When the reaction O-H* + AlMe3 → O-AlMe2* + CH4 (first ligand exchange) on hydroxylated α-cristobalite SiO₂(101) with 4.9 single silanols per nm² (1.63 nm² cell) is calculated with ωB97M-V//r²SCAN+rVV10 (remark: not checked against measurements), the E_ads before reaction (negative = bound) is -1.06 eV, the reaction energy from separated reactants to separated products is -2.43 eV, the reaction energy from separated reactants to separated products, best site found is -2.68 eV, the ΔE_rxn from the separated reactants to the adsorbed products, prior to desorption is -2.60 eV and the energy needed to release the adsorbed product into the gas phase is 0.17 eV.